EI fragmentation LuO + e⁻ → O⁺ + Lu + 2e⁻ in the gas phase / CCSD(T)//ωB97X-D3(BJ) (remark: not checked against measurements; includes a large, rough spin-orbit shift; an atom's spin-orbit lowering may be too small) / thermochemical threshold energy at 0 K 20.20 eV
AlMe2Cl adsorbate on Ge(100)-(2×1) with every dimer atom carrying one Cl, intact molecule, surface coverage 0.78 nm^-2 / r2SCAN+rVV10 (remark: not checked against measurements; at best metastable, as a reacted form is lower in r2SCAN+rVV10) / adsorption energy (against half a free [AlMe2Cl]2 molecule) 0.15 eV
the gas-phase dissociative ionization e⁻ + HO2 → OH + O⁺ + 2 e⁻, parent molecule: hydroperoxyl radical / B2GP-PLYP-D3(BJ)//ωB97X-D3(BJ) (remark: not checked against measurements) / thermochemical threshold energy at 0 K 16.28 eV
gas-phase reaction SbHCl2 → SbCl2 + H / a collision-limit estimate on ωB97M(2)//PBE0-D3(BJ) (remark: not checked against measurements) / log10 of an upper bound on the high-pressure rate constant in s⁻¹ (200 °C) -12.1 / log10 of an upper bound on the high-pressure rate constant in s⁻¹ (300 °C) -7.1 / log10 of an upper bound on the high-pressure rate constant in s⁻¹ (400 °C) -3.6
the reaction Ti(CH3CH(CH3)O)3(NH2)* → Ti(CH3CH(CH3)O)3* + NH2* on N/Ti-terminated TiN(100) / RPBE//rev-vdW-DF2 / activation barrier from the adsorbed reactant 1.36 eV
AlCl3 on OH-terminated 4H-SiC(0001), all top-layer Si dangling bonds capped by OH, coverage 1.02 per nm², intact / r2SCAN+rVV10 (remark: not checked against measurements; an idealized termination; counts from the monomer, though the vapour can be largely dimers) / adsorption energy (negative if bound) -1.77 eV
In-Zn-O in the amorphous phase (In:Zn at. ratio 1:3), Zn atom (neighbours O at 1.96, 1.99 and 2.01 Å; H at 1.78 Å; nearest metal Zn at 2.80 Å; 1.78 Å from the defect) at an O vacancy holding one H (charge +1; as H on metal; the missing O was bonded to 1 In and 3 Zn; nearest metals In at 1.9 Å, Zn at 2.0 Å, Zn at 2.0 Å, Zn at 2.3 Å and Zn at 3.4 Å) / DFT-r2SCAN (remark: such values missed their lab check; a learned potential made the glass; includes a lasting rearrangement of the glass) / quadrupole coupling C_Q of ⁶⁷Zn 14.6 MHz / field-gradient asymmetry η 0.26
a-Si<sub>3</sub>N<sub>4</sub> slab terminated by NH<sub>2</sub> (4.3 nm⁻²) and NH (4.3 nm⁻²), tricarbonyl(trimethylenemethane)ruthenium adsorbed on a full inhibitor layer of benzenethiol (bound by PhSH + NH2* → C6H5S* + NH3; 3.4 per nm²), less one molecule per cell,, 1.16 nm² surface unit cell / rev-vdW-DF2//r2SCAN+rVV10 (remark: not checked against measurements; one patch of a glass that a learned potential made; the slab has a lower form) / molecular adsorption energy (negative if bound) -0.46 eV
*SiF<sub>2</sub>CH<sub>3</sub> → *SiFCH<sub>3</sub> + *F on CoSi<sub>2</sub>(111) (Si-terminated) / harmonic transition-state theory on optB88-vdW//rev-vdW-DF2 (remark: the same calculation in rev-vdW-DF2 missed its lab check on barriers) / log10 of the forward rate constant in s⁻¹ (200 °C) 7.0 / log10 of the forward rate constant in s⁻¹ (300 °C) 7.9 / log10 of the forward rate constant in s⁻¹ (400 °C) 8.6 / log10 of the backward rate constant in s⁻¹ (300 °C, per site at unit coverages) 11.0
In-Ga-O in the amorphous phase (In:Ga at. ratio 1:1), O atom (bonded to 1 In and 2 Ga at 1.80 to 2.24 Å), pristine structure from quench run 3 / r2SCAN with semicore states (remark: such values missed their lab check; a learned potential made the glass; the sign means little, as η is near 1) / quadrupole coupling C_Q of ¹⁷O 4.49 MHz
tetragonal zirconium(IV) silicate (space group I4<sub>1</sub>/amd), point defect V<sub>Si</sub>, charge -1, spin 1/2, about C1 symmetry, nucleus: O with 2 Zr at 1.95 to 1.96 Å, 2.52 Å from the atom with the most spin / r2SCAN on HSE06 geometries (remark: the state is in doubt) / quadrupole coupling eQVzz/h of ¹⁷O 0.45 MHz / net spin on the atom (in its Voronoi cell) 0.034 electrons
bare RuAl(110) surface, F atom (in F5Mo; bonded to Mo, and to Al of the surface; F-Mo 2.06 Å, F-surface Al 1.84 Å) of reacted MoF6 (split into F5Mo (on Al and Ru) and F (on Al and Ru)), θ = 1.00 nm⁻² / PBEsol ΔSCF on r2SCAN+rVV10 geometries (remark: not checked against measurements; other products may be lower) / core-level F 1s binding-energy shift (relative to F bonded to Mo in gaseous MoF6, after adding the adsorbate-free surface's work function) -3.19 eV
cubic elemental tantalum (space group Im-3m), dissolved Cu / RPBE on r2SCAN geometries (remark: the same calculation in r2SCAN missed its lab check) / equilibrium activation energy of diffusion as an interstitial, from its most stable site 2.90 eV
splitting of molecularly adsorbed B2 into 2 B adatoms on the Si-terminated PtSi(011) facet (axes ordered b < a < c) / optB88-vdW//rev-vdW-DF2 (remark: the same calculation in rev-vdW-DF2 missed its lab check; the saddle has no imaginary mode on a rigid slab; the barrier may be too low, as DFT didn't follow the whole path) / activation barrier from the adsorbed reactant 1.36 eV
AlMe2Cl adsorbed on hydroxylated bixbyite In2O3(111), with 3.4 bridging OH per nm², coverage 0.56 per nm², reacted: split into AlCH3Cl (on O) and CH3 (on O), 1 Al-C bond opened / r2SCAN+rVV10 (remark: not checked against measurements; electrons probably enter the slab's conduction band, so it's sensitive to the cell and method; counts from the monomer, though the vapour can be largely dimers; other products may be lower) / reactive adsorption energy from the gas (negative if exothermic) -2.85 eV
amorphous In-Ga-Zn-O (In:Ga:Zn = 1:3:2), O atom (neighbours Ga at 1.92 Å (which has 4 O), Ga at 1.94 Å (4 O), Zn at 2.00 Å (4 O), In at 2.27 Å (5 O); 2.62 Å from the defect) at an O vacancy holding one H (charge +1; as H on metal; the missing O was bonded to 2 In, 1 Ga and 1 Zn; nearest metals Ga at 1.7 Å, In at 2.1 Å, In at 2.6 Å, Zn at 2.6 Å and Ga at 3.7 Å) / LAK on r2SCAN geometries (remark: such values missed their lab check; a learned potential made the glass) / quadrupole coupling C_Q of ¹⁷O -1.51 MHz / field-gradient asymmetry η 0.55
amorphous MoO<sub>3</sub> surface bearing 4.1 OH groups per square nanometer, a model of the native oxide on Mo metal, (ethylcyclopentadienyl)(pyrrolyl)ruthenium adsorbed, 1.46 nm² surface unit cell / transition-state theory on optB88-vdW//r2SCAN+rVV10 (remark: not checked against measurements; one patch of a glass that a learned potential made) / Arrhenius activation energy of molecular desorption (250 °C) 1.44 eV / log10 of the rate constant of molecular desorption in s⁻¹ (150 °C) 1.0 / log10 of the rate constant of molecular desorption in s⁻¹ (250 °C) 4.3 / log10 of the rate constant of molecular desorption in s⁻¹ (350 °C) 6.5 / log10 of the rate constant of molecular desorption in s⁻¹ (450 °C) 8.1
tetragonal Al<sub>3</sub>Ru<sub>2</sub> (space group I4/mmm), off-center O on Al's site, Al 4e site / DFT-r2SCAN (remark: not checked against measurements) / formation energy relative to that of O's most stable site (extreme Ru-rich limit, where a native defect costs no energy) 0.53 eV / formation energy relative to that of O's most stable site (extreme Al-rich limit, where a native defect costs no energy) 3.54 eV / formation energy relative to that of O's most stable site (chemical potentials midway between their two extremes) 1.76 eV
wurtzite aluminium nitride (space group P6<sub>3</sub>mc), point defect Ba<sub>Al</sub> / DFT-HSE06 (remark: a further charge may be stable; not checked against measurements) / lowest stable charge -1 e
dissociation of TaO<sub>2</sub>⁻ into TaO and O⁻ in the gas phase / ωB97M-V//ωB97X-D3(BJ) (remark: not checked against measurements) / dissociation energy at 0 K 7.34 eV
aqueous [YCl2(OH)(H2O)4], pentagonal bipyramidal, singlet / ωB97M-V/SMD//B3LYP-D4 with no outer waters / lowest Wiberg bond order from Y to Cl 0.53 / highest Wiberg bond order from Y to Cl 0.55 / Wiberg bond order from Y to hydroxide 0.85 / lowest Wiberg bond order from Y to water 0.27 / highest Wiberg bond order from Y to water 0.30
reaction 2 NiCp2(g) + Si2H6(g) → Ni2Si(s) + cyclo[CH(SiH3)CHCHCHCH](g) + 3 CpH(g) / ωB97M(2) with measured sublimation enthalpies and rev-vdW-DF2's formation energy of the solid (remark: the same calculation in ωB97M-V missed its lab check) / reaction enthalpy at 298 K -1.70 eV
wurtzite-type GaN with ytterbium substituted on 25% of the cation sites, relaxed lattice parameters and positions (zero stress), one Ga<sub>36</sub>Yb<sub>12</sub>N<sub>48</sub> SQS, no configurational averaging / r2SCAN+rVV10 (remark: not checked against measurements) / longitudinal sound speed along c at open circuit 6.18 km/s
gas-phase dissociative electron attachment e⁻ + Ni(EtCp)2 → Ni(EtCp)⁻ + EtCp / r2SCAN-D4//ωB97X-D3(BJ) (remark: not checked against measurements; a ground state's spin is unsure) / thermochemical threshold energy at 0 K 2.94 eV